Task: estimate the HISS result for ordered TiIn$_{0.5}$Ga$_{0.5}$ [#123].
Answer: computed energy band gap 0.00 eV

Q: What does HSEsol+SOC give for Mg$_2$SiTe$_3$Se [#8] (remark: doubtful: it includes the strain energy of another functional's geometry)?
A: The E$_{mix}$ (ref. Mg$_2$SiSe$_4$ and Mg$_2$SiTe$_4$, both I$\bar{4}$2m) is 7.193 meV per atom.

Task: estimate the PET-OMAD-S (machine-learned potential) result for ZrTaAg [#129].
Answer: C$_{44}$ 59.42 GPa, polycrystalline Poisson's ratio ν (Hill average) 0.340, longitudinal wave velocity of the polycrystalline aggregate 4.096 km/s, S-wave velocity of the polycrystalline material 2.016 km/s and Debye temperature from elastic wave velocities 254.2 K

Task: estimate the HSE06 result for LaMoGeN [P4/nmm].
Answer: computed energy band gap 0.00 eV

Q: What does EAM (force field) give for CoPdNi$_4$ [#156] (ε_[11$\bar{2}$0] = +2.4%, uniaxial)?
A: The lowest optical phonon frequency at Γ (imaginary shown as negative) is 56.34 cm⁻¹.

Task: estimate the PBEsol result for LiTiRhPb [#216] (P = 5 GPa).
Answer: lowest optical phonon frequency at Γ (imaginary shown as negative) 176.3 cm⁻¹, direction-averaged optical dielectric constant 22.08, long-wavelength refractive index n$_∞$ averaged over polarisation directions 4.699 and Δn (n$_e$ − n$_o$) 0.000

Q: What does LAK give for ordered IrSn$_{0.5}$Ge$_{0.5}$Se$_4$ [#2] (remark: doubtful: it includes the strain energy of another functional's geometry)?
A: The enthalpy of formation is -0.25 eV per atom.

Task: estimate the PBEsol result for Hf$_2$Pt$_2$TlSb [#122].
Answer: Debye temperature from elastic wave velocities 253.0 K

Q: What does r2SCAN give for ordered ZnIn$_{0.5}$Ga$_{1.5}$O$_4$ [#166]?
A: The m$_e$* is 0.25 m_e.

Q: What does PET-OMAD-S+D3(BJ) (machine-learned potential) give for CdTiSeO$_6$ [#149] (constrained to the CdTiTeO$_6$ lattice)?
A: The lowest optical phonon frequency at Γ (imaginary shown as negative) is 91.57 cm⁻¹.

Q: What does PBEsol give for ordered Zr$_{0.5}$Ti$_{0.5}$AgCuIn [#115]?
A: The lowest optical phonon frequency at Γ (imaginary shown as negative) is 39.46 cm⁻¹, the phonon-limited basal-plane resistivity at 300 K is 24.97 uOhm cm, the e-ph resistivity at 300 K (I ∥ c) is 23.98 uOhm cm, the EPC constant λ is 0.341 and the electron mean free path (EMFP) at 300 K is 5.769 nm.

Q: What does r2SCAN give for ordered CaZnSe$_{0.5}$S$_{1.5}$ [#5]?
A: The lowest optical phonon frequency at Γ (imaginary shown as negative) is 75.31 cm⁻¹, the direction-averaged optical dielectric constant is 5.133 and the long-wavelength refractive index n$_∞$ averaged over polarisation directions is 2.265.

Q: What does HSE06 give for MnRhCoSi [F-43m]?
A: The mean density of states in a window of roughly ±0.2 eV centred on E$_F$ is 0.237 states/eV per atom, the electron spin polarization in an energy window around E$_F$ is 48.73 %, the G$_H$ is 87.89 GPa, the modulus of elasticity (Hill average) is 227.8 GPa, the C$_{11}$ is 269.3 GPa and the C$_{12}$ is 144.4 GPa.

Task: estimate the HSE06+D3(BJ) result for TiTeSe$_2$S$_2$ [#2].
Answer: computed energy band gap 0.46 eV

Task: estimate the PBEsol result for ordered Zr$_{0.5}$Ti$_{1.5}$BS [#156] (remark: without LO-TO splitting).
Answer: highest-frequency Γ mode without LO–TO splitting 594 cm⁻¹

Task: estimate the HSE06 result for Ga2In2As2PSb [P2].
Answer: m$_e$* 0.04 m_e

Q: What does PET-OMat-S (machine-learned potential) give for Sc$_2$MoAl$_3$ [#166] (remark: without LO-TO splitting)?
A: The highest-frequency Γ mode without LO–TO splitting is 436 cm⁻¹.

Task: estimate the MACE-MPA-0 (machine-learned potential) result for CrB-type molybdenum monoboride ((100) plane strained biaxially by +3.6%).
Answer: lowest optical phonon frequency at Γ (imaginary shown as negative) 144.3 cm⁻¹

Task: estimate the LMBJ result for In3P2As [Pmn21].
Answer: m$_e$* 0.09 m_e

Task: estimate the SevenNet-0 (machine-learned potential) result for BaVNiP$_2$ [#119].
Answer: enthalpy of formation -0.86 eV per atom

Task: estimate the PBEsol result for Ba3SrHf4O12 [Amm2] (+3.6% biaxial strain in the (001) plane, other dimensions held) (remark: without LO-TO splitting).
Answer: highest-frequency Γ mode without LO–TO splitting 751 cm⁻¹

Task: estimate the PBEsol result for Hf2VC [P63/mmc].
Answer: C$_{13}$ 87.53 GPa, C$_{33}$ 218.3 GPa, C$_{44}$ 39.92 GPa, largest local magnetic moment (spin contribution) 0.953 Bohr magnetons, polycrystalline Poisson's ratio ν (Hill average) 0.339 and longitudinal wave velocity of the polycrystalline aggregate 4.364 km/s

Q: What does LDA give for ordered Mg$_{0.5}$Zn$_{0.5}$Se$_{0.25}$Te$_{0.75}$ [#115]?
A: The Debye temperature from elastic wave velocities is 209.2 K.

Task: estimate the PBEsol result for Mg$_3$AlN$_3$ [#123].
Answer: lowest optical phonon frequency at Γ (imaginary shown as negative) 137.6 cm⁻¹